Calculated properties

Calculations on a (10-12) slab of La<sub>3</sub>P<sub>2</sub>Se (P-3m1, #164) with the study of adsorption in HSE06 (starting from r2SCAN's structures) yield a DFT-HSE06 adsorption energy of atomic hydrogen of 0.34 eV.
With the study of adsorption in HSE06 (starting from r2SCAN's structures), we obtain for the (10-10) surface of wurtzite ZnO (P63mc) (remark: at this coverage) a DFT-HSE06 adsorption energy of atomic hydrogen of 0.369 eV.
Calculations on a (0001) slab of PdAu<sub>6</sub> (R-3m, #166) with the study of adsorption in HSE06 (starting from r2SCAN's structures) yield a DFT-HSE06 adsorption energy of atomic hydrogen of 0.126 eV, a CO adsorption energy (HSE06) of -0.77 eV and a difference in adsorption energy (H minus CO) at the HSE06 level of 0.90 eV.
Calculations on a (10-10) slab of Mg<sub>3</sub>Au (P-3c1, #165) with the study of adsorption in HSE06 (starting from r2SCAN's structures) yield a DFT-HSE06 adsorption energy of atomic hydrogen of -0.199 eV, a CO adsorption energy (HSE06) of -0.22 eV and a difference in adsorption energy (H minus CO) at the HSE06 level of 0.02 eV.
Calculations on the (110) surface of Zr2O (Pbcn) with the study of adsorption in HSE06 (starting from r2SCAN's structures) yield a DFT-HSE06 adsorption energy of atomic hydrogen of -0.86 eV.
With the study of adsorption in HSE06 (starting from r2SCAN's structures), we obtain for a (011) slab of Ni<sub>3</sub>B (Pnma, #62) a DFT-HSE06 adsorption energy of atomic hydrogen of -0.76 eV, a DFT-HSE06 adsorption energy of atomic sulfur of -1.71 eV and a ΔΔE_ads(H − S) from HSE06 hybrid DFT of 0.96 eV.
With the study of adsorption in HSE06 (starting from r2SCAN's structures), we obtain for a (10-10) slab of Zr<sub>2</sub>GaC MAX phase a DFT-HSE06 adsorption energy of atomic hydrogen of -0.841 eV.
Calculations on a (110) slab of Ta<sub>2</sub>ReOs (Fm-3m, #225) with the study of adsorption in HSE06 (starting from r2SCAN's structures) yield a DFT-HSE06 adsorption energy of atomic hydrogen of -1.198 eV.
Calculations on the (0001) surface of pyrophanite (MnTiO3) (R-3) with the study of adsorption in HSE06 (starting from r2SCAN's structures) yield a DFT-HSE06 adsorption energy of atomic hydrogen of 0.88 eV, a CH<sub>3</sub> adsorption energy (HSE06) of 1.41 eV and a difference in adsorption energy (H minus CH<sub>3</sub>) at the HSE06 level of -0.52 eV.
Calculations on a (010) slab of NaCu<sub>6</sub>In<sub>6</sub> (Immm, #71) with the study of adsorption in HSE06 (starting from r2SCAN's structures) yield a DFT-HSE06 adsorption energy of atomic hydrogen of -0.191 eV.
With the study of adsorption in HSE06 (starting from r2SCAN's structures), we obtain for the (210) surface of MgIn2GeN4 (Pmn21) (slab: large) a DFT-HSE06 adsorption energy of atomic hydrogen of -1.64 eV.
Calculations on a (111) slab of NiCu<sub>2</sub>Zn (P4/mmm, #123) with the study of adsorption in HSE06 (starting from r2SCAN's structures) yield a DFT-HSE06 adsorption energy of atomic hydrogen of -0.72 eV.
With the study of adsorption in HSE06 (starting from r2SCAN's structures), we obtain for a (0001) slab of palmierite-type Ba<sub>3</sub>V<sub>2</sub>O<sub>8</sub> a DFT-HSE06 adsorption energy of atomic hydrogen of 0.68 eV.
With the study of adsorption in HSE06 (starting from r2SCAN's structures), we obtain for a (010) slab of Cu<sub>2</sub>HgSiTeS<sub>3</sub> (Cm, #8) (remark: at this coverage) a DFT-HSE06 adsorption energy of atomic hydrogen of 0.28 eV.
Calculations on the (001) surface of Sr2PtAs2 (C2/m) with the study of adsorption in HSE06 (starting from r2SCAN's structures) yield a DFT-HSE06 adsorption energy of atomic hydrogen of -0.07 eV, a DFT-HSE06 adsorption energy of atomic sulfur of -1.21 eV and a ΔΔE_ads(H − S) from HSE06 hybrid DFT of 1.14 eV.
Calculations on a (201) slab of HfZr<sub>3</sub>N<sub>4</sub> (Cmmm, #65) with the study of adsorption in HSE06 (starting from r2SCAN's structures) yield a DFT-HSE06 adsorption energy of atomic hydrogen of -0.41 eV, a DFT-HSE06 adsorption energy of atomic chlorine of -2.39 eV and a ΔΔE_ads(H − Cl) from HSE06 hybrid DFT of 1.98 eV.
Calculations on the (11-22) surface of Zr5Al3N (P63/mcm) with the study of adsorption in HSE06 (starting from r2SCAN's structures) yield a DFT-HSE06 adsorption energy of atomic hydrogen of -1.237 eV.
With the study of adsorption in HSE06 (starting from r2SCAN+rVV10's structures), we obtain for a (001) slab of CdInBr<sub>3</sub> (Pnma, #62) a DFT-HSE06 adsorption energy of atomic hydrogen of 1.45 eV.
With the study of adsorption in HSE06 (starting from r2SCAN+rVV10's structures), we obtain for a (10-10) slab of BaCu<sub>2</sub>Zn<sub>3</sub> (P6/mmm, #191) a DFT-HSE06 adsorption energy of atomic hydrogen of -0.32 eV.
With the study of adsorption in HSE06 (starting from r2SCAN's structures), we obtain for a (100) slab of RhBiSb (P2<sub>1</sub>/c, #14) a DFT-HSE06 adsorption energy of atomic hydrogen of -0.21 eV, a CO adsorption energy (HSE06) of -1.55 eV and a difference in adsorption energy (H minus CO) at the HSE06 level of 1.34 eV.
Calculations on a (114) slab of Ni<sub>5</sub>Zn<sub>2</sub>Si (I4/mmm, #139) with the study of adsorption in HSE06 (starting from r2SCAN's structures) yield a DFT-HSE06 adsorption energy of atomic hydrogen of -0.89 eV, a DFT-HSE06 adsorption energy of atomic sulfur of -1.768 eV and a ΔΔE_ads(H − S) from HSE06 hybrid DFT of 0.88 eV.
With the study of adsorption in HSE06 (starting from r2SCAN's structures), we obtain for a (101) slab of Ba<sub>3</sub>GaO<sub>5</sub> (I4/mcm, #140) a DFT-HSE06 adsorption energy of atomic hydrogen of -2.93 eV.
With the study of adsorption in HSE06 (starting from r2SCAN's structures), we obtain for a (001) slab of TiAg<sub>3</sub> (P4/nmm, #129) (remark: on one of two sides that nearly tie) a DFT-HSE06 adsorption energy of atomic hydrogen of 0.20 eV.
Calculations on a (010) slab of Er<sub>3</sub>InSe<sub>2</sub> (Immm, #71) with the study of adsorption in HSE06 (starting from r2SCAN's structures) yield a DFT-HSE06 adsorption energy of atomic hydrogen of -0.38 eV.
With the study of adsorption in HSE06 (starting from r2SCAN's structures), we obtain for a (103) slab of TiIr<sub>3</sub>Al<sub>2</sub> (P4/mmm, #123) a DFT-HSE06 adsorption energy of atomic hydrogen of -1.15 eV, a DFT-HSE06 adsorption energy of atomic sulfur of -2.757 eV and a ΔΔE_ads(H − S) from HSE06 hybrid DFT of 1.61 eV.
With the study of adsorption in HSE06 (starting from r2SCAN+rVV10's structures), we obtain for the (20-1) surface of 1T'-TaTe2 (C2/m) a DFT-HSE06 adsorption energy of atomic hydrogen of 0.33 eV.
Calculations on the (11-2) surface of Hf2NiGa3 (Cm) with the study of adsorption in HSE06 (starting from r2SCAN's structures) yield a DFT-HSE06 adsorption energy of atomic hydrogen of -0.84 eV.
Calculations on a (104) slab of LiLa<sub>2</sub>Ni<sub>4</sub>Ge<sub>3</sub> (P-4m2, #115) with the study of adsorption in HSE06 (starting from r2SCAN's structures) (remark: on one of two sides that nearly tie) yield a DFT-HSE06 adsorption energy of atomic hydrogen of -0.95 eV, a CO adsorption energy (HSE06) of -2.048 eV and a difference in adsorption energy (H minus CO) at the HSE06 level of 1.09 eV.
With the study of adsorption in HSE06 (starting from r2SCAN's structures), we obtain for a (010) slab of Cu<sub>2</sub>HgSiSeS<sub>3</sub> (Cm, #8) (remark: at this coverage) a DFT-HSE06 adsorption energy of atomic hydrogen of 0.47 eV.
With the study of adsorption in HSE06 (starting from r2SCAN's structures), we obtain for a (101) slab of LaCu<sub>3</sub> (Pnma, #62) a DFT-HSE06 adsorption energy of atomic hydrogen of -0.481 eV.
Calculations on the (010) surface of HfZr2Bi3 (Cmcm) with the study of adsorption in HSE06 (starting from r2SCAN's structures) yield a DFT-HSE06 adsorption energy of atomic hydrogen of -0.97 eV.
Calculations on a (11-23) slab of Hf<sub>3</sub>N (R-3c, #167) with the study of adsorption in HSE06 (starting from r2SCAN's structures) yield a DFT-HSE06 adsorption energy of atomic hydrogen of -1.50 eV.